DFT results

## NiPtSi2(011) slab (space group P21/m), spin-restricted
r2SCAN meta-GGA results
surface energy: 1.46 J/m2

## AuGeTe(010) slab (space group Pmn21)
r²SCAN+rVV10 results
surface energy: 0.20 J/m2

## AgSe2(210) slab (space group Pa-3)
r2SCAN meta-GGA results
surface energy: 0.37 J/m2

## AlSb(331) slab
r2SCAN meta-GGA results
remark: may be polar
surface energy: 0.86 J/m2